First-principles data

Task: estimate the MVS result for an isolated sheet of Ga3TeSeS (remark: doubtful).
Answer: ionization energy 5.91 eV